Calculated properties

crystal & space group & case & method & remark & result \\
\hline
VMgO3 & Cmcm, no. 63 & - & r2SCAN & - & largest spin moment on one atom 0.789 μB \\
Ni4PtPdB2 & Amm2, no. 38 & - & r2SCAN+rVV10 & - & calculated band gap 0.0 eV \\
Ag3HfS4 & P-43m, no. 215 & Zr_Hf defect, 1 in 4 & AM05 & - & density of states within about 0.4 eV of the Fermi level 0.702 states/eV per atom \\
Ca2OsInO6 & P21/c & neutral F interstitial, 40-atom cell, from the pure elements & r2SCAN+D3(BJ)-ATM & not the ground state & formation energy -0.5 eV \\
HfZrN & P3m1 & (11-20) surface, 4.8 Å film & r2SCAN & - & work function 3.2 eV \\
Cu2Ag5 & I4/mmm, no. 139 & Au_Ag defect (site 3 of 3), 1 in 25 & optPBE-vdW & doubtful: it includes the strain energy of another functional's geometry & substitution energy -0.2 eV \\
InScS2 & - & (11-20) thin film, about 7 Å thick (on the ordered crystal's own axes) & PBEsol & - & lattice constant a 6.353 Å; lattice constant b 7.712 Å; mean distance to the nearest neighbour 2.511 Å; height between the outermost atoms 6.077 Å \\
Ir8ReMn & P4/m, no. 83 & - & TASK & - & net magnetic moment 0.4 μB per atom \\
Au2Pd2V & I4/mmm, no. 139 & (110) facet, 3.9 Å film & r2SCAN & - & surface energy 1.6 J/m² \\
PdRh5Se8 & I-4m2, no. 119 & Se_Rh^{×} defect (6-fold site), 28-atom cell, from the pure elements & PBEsol & - & formation energy 1.6 eV \\
ordered PbS0.5Te0.5 & P1, no. 1 & Se_S defect (site 2 of 3), 1 in 6 & HSE06 & - & calculated widest gap near the Fermi level 0.922 eV; calculated gap between filled and empty levels 0.922 eV \\
Sn6B3O9Br2Cl & R3, no. 146 & - & SevenNet-0 (machine-learned potential) & - & formation energy -1.7 eV per atom \\